First-principles data

## monoclinic Ca2RhF8 (space group C2/m), (001) face, film thickness 4.2 Å
HSE12s results
largest spin moment on one atom: 0.710 μB

## cubic MnTiF6 (space group Fm-3m), (001) face, film thickness 4.0 Å
HISS results
largest spin moment on one atom: 4.409 μB

## NaMn3O6 (space group C2/m)
DFT (LDA) results
largest spin moment on one atom: 2.487 μB

## triclinic H2PbAlO2F3 (space group P-1), N on the O site (N_{O}) (3-fold site), 1 of 8 replaced
r2SCAN+rVV10 results
remark: doubtful: the result may have an error that comes from the set-up or the analysis
largest spin moment on one atom: 0.270 μB

## CuSiO3 (space group Pmma)
r2SCAN+D3(BJ)+SOC results
remark: not the ground state
largest spin moment on one atom: 0.693 μB
largest orbital moment on one atom, in size: 0.026 μB

## CsK2OsO4 (space group I-4m2), (100) surface, 6.4 Å film
DFT-r2SCAN results
largest spin moment on one atom: 0.401 μB

## monoclinic Y2CrMnO6 (space group P21/c), (010) face, film thickness 11.3 Å
DFT-r2SCAN results
remark: not the ground state
largest spin moment on one atom: 3.386 μB

## NbOBrI2 (space group C2), neutral Br vacancy, 30-atom cell
optPBE-vdW results
remark: doubtful: differences from other cells or methods may come from unequal k-meshes, smearings or other settings
largest spin moment on one atom: 0.317 μB

## orthorhombic CuTa2O6 (space group Imm2), (100) face, film thickness 8.5 Å
DFT-PBEsol results
largest spin moment on one atom: 0.547 μB

## monoclinic HgC4N2H4Br2 (space group C2/m), neutral C vacancy (V_{C}), 26-atom simulation cell
PBEsol+SOC results
largest spin moment on one atom: 0.616 μB
largest orbital moment on one atom, in size: 0.013 μB

## trigonal InGa5N3As3 (space group P3m1), C on the N site (C_{N}) (site 1 of 3), 1 of 12 replaced
DFT (LDA) results
largest spin moment on one atom: 0.056 μB

## tetragonal TbAu2Si2 (space group I4/mmm)
DFT-HSE06 results
largest spin moment on one atom: 5.830 μB
expt.: ordered moment 8.7 μB (for Tb)